Computed values

At the DD-r²SCANH level, monoclinic Y3AlGeO8 (No. 8) shows a computed smallest direct gap of 5.812 eV.

At the HSE03+SOC level, monoclinic Ge3Si3C2 (No. 8) shows a computed band gap of 0.00 eV.

According to DFT-LDA, InSbS3 (Cmc21) (-2.4% uniaxial strain along [010]) has a computed band gap of 0.44 eV.

According to r²SCAN, La2PdCuGe2 (P-6m2) (on the lattice of La2NiCuGe2) has a resistivity times mean free path, ρλ (along c) of 461.1 10⁻¹⁶ Ω m².

At the DFT-LDA level, cubic Mg2AuCu (No. 225) shows a volume of 15.6 Å³/atom.

At the GGA-PBEsol level, NaLi2V3O6 (Cm) (on the lattice of NaLi2Nb3O6) shows a computed smallest direct gap of 0.277 eV.

According to GW (G0W0 from r²SCAN), orthorhombic PbZn4Te5 (No. 44) (using the HgZn4Te5 cell parameters) has a computed band gap of 1.35 eV.

At the HSE level, rhombohedral GaAlAsSb (No. 160) (-1% (0001) biaxial strain) shows a computed smallest direct gap of 0.241 eV.

At the PBEsol+SOC level, tetragonal TaPd (No. 129) shows a density of states within about 0.2 eV of the Fermi level of 0.556 states/eV per atom and a mean Fermi velocity of 4.361 10⁵ m/s.

According to GGA-PBEsol, rhombohedral BaAuZn2 (No. 160) has an elastic constant C13 of 23.43 GPa, an elastic constant C33 of 68.47 GPa, an elastic constant C44 of 7.70 GPa, a Drude plasma energy (mean over directions) of 5.021 eV, a Drude plasma energy (in the basal plane) of 5.695 eV and a Drude plasma energy (along c) of 3.281 eV.

According to AM05, triclinic AgSO4 (No. 2) (+3% (010) biaxial strain) has a density of states within about 0.4 eV of the Fermi level of 0.315 states/eV per atom.

At the PET-OMAD-S (machine-learned potential) level, tetragonal TaNbCo4Al6 (No. 139) (+1% (100) biaxial strain) shows a volume of 13.1 Å³/atom.